First-principles data

rVV10 gives ordered PtS0.2Se0.8Te (P3m1) a near-Fermi-level density of states (DOS, window half-width ≈ 0.4 eV) of 0.408 states/eV per atom.

HSE06 predicts that neutral v_W in NbWMo2 (P4/mmm) (supercell of 32 atoms) has a near-Fermi-level density of states (DOS, window half-width ≈ 0.4 eV) of 0.534 states/eV per atom.